First-principles data

Nd2VO4(PO4) (Pc) | DFT (r2SCAN) | shear modulus: 53 GPa | Young's modulus: 139 GPa
Mo2OsB2 (Pnnm) | DFT (r2SCAN) | shear modulus: 167.8 GPa | Young's modulus: 432 GPa
Li2CeN2 (P-3m1) | DFT (r2SCAN) | shear modulus: 67.9 GPa | Young's modulus: 171 GPa
strontium cobalt oxide SrCo2O4 (P2_1/m) | r2SCAN+U | shear modulus: 71 GPa | Young's modulus: 185 GPa